DFT results

| crystal | symmetry | method | remark | result |
|---|---|---|---|---|
| Ru₆MnTa | P4/mmm, no. 123 | r²SCAN | doubtful | density 12.38 g/cm³; mean distance to the nearest neighbour 2.650 Å; lattice constant a 5.432 Å; lattice constant c 3.829 Å; mean distance from the Ru site to its 12 nearest neighbours 2.714 Å |
| CaVMnP2 | I-4m2 | GGA-PBEsol | doubtful | density 4.409 g/cm³; lattice constant a 3.780 Å; lattice constant c 10.96 Å |
| MoMn₂N | R3m, no. 160 | GGA-PBEsol | - | density 8.775 g/cm³; mean distance to the nearest neighbour 2.124 Å; lattice constant a 2.649 Å; lattice constant c 20.54 Å; shortest distance from Mo to another atom 2.649 Å |
| Cd₃Ti₅ | Cmmm, no. 65 | r²SCAN | - | density 6.615 g/cm³; mean distance to the nearest neighbour 2.902 Å; lattice constant a 8.331 Å; lattice constant b 8.370 Å; lattice constant c 4.152 Å; mean distance from the Cd site to its 12 nearest neighbours 2.954 Å |
| Al₂Ga₂As₃Sb | R3m, no. 160 | r²SCAN | - | density 4.590 g/cm³; mean distance to the nearest neighbour 2.478 Å; lattice constant a 4.102 Å; lattice constant c 40.21 Å; mean distance from the As site to its 4 nearest neighbours 2.486 Å |
| Sn₄VTe₁₀ | P-3m1, no. 164 | rVV10 | - | density 6.291 g/cm³; mean distance to the nearest neighbour 3.020 Å; lattice constant a 4.280 Å; lattice constant c 29.98 Å; mean distance from the Te site to its 3 nearest neighbours 3.025 Å |
| Co₄LaSi | Cmmm, no. 65 | GGA-PBEsol | - | density 8.149 g/cm³; mean distance to the nearest neighbour 2.463 Å; lattice constant a 5.054 Å; lattice constant b 8.214 Å; lattice constant c 3.954 Å; mean distance from the Co site to its first shell of neighbours 2.560 Å |
| Cd₄MgS₃Te₂ | R3m, no. 160 | r²SCAN | - | density 4.760 g/cm³; mean distance to the nearest neighbour 2.612 Å; lattice constant a 4.331 Å; lattice constant c 53.18 Å; mean distance from the Cd site to its 4 nearest neighbours 2.640 Å |
| Cu₅Ni | R32, no. 155 | r²SCAN | - | density 9.264 g/cm³; mean distance to the nearest neighbour 2.503 Å; lattice constant a 4.341 Å; lattice constant c 12.40 Å; mean distance from the Ni site to its 12 nearest neighbours 2.514 Å |
| Sn₂Y₃Mg | P4/mmm, no. 123 | r²SCAN | - | density 5.434 g/cm³; mean distance to the nearest neighbour 3.251 Å; lattice constant a 3.840 Å; lattice constant c 10.95 Å; mean distance from the Sn site to its 8 nearest neighbours 3.278 Å |
| Cu5AgP | P4/mmm | r²SCAN | - | density 8.193 g/cm³; mean distance to the nearest neighbour 2.416 Å; lattice constant a 3.878 Å; lattice constant c 6.154 Å; mean distance from the Cu site to its first shell of neighbours 2.535 Å |
| CoMoGe | Pnma, no. 62 | r²SCAN | - | density 9.539 g/cm³; mean distance to the nearest neighbour 2.392 Å; lattice constant a 6.130 Å; lattice constant b 3.687 Å; lattice constant c 7.009 Å; mean distance from the Mo site to its 8 nearest neighbours 2.694 Å |